Task: estimate the r²SCAN+rVV10 result for the band of the bend of OH bonded to Si (the lower in wavenumber of 2 such; 2 modes per cell) at the reacting site before the step O-H* + O-HfBr3* → (O)2HfBr2* + HBr (earlier: HfBr4 binds at O-H and loses Br as HBr) on amorphous SiO2 with 4.1 OH per nm² (1.5 nm² cell) (remark: one small patch, and a learned potential made the glass).
Answer: contribution of the assigned motion to the band 66 %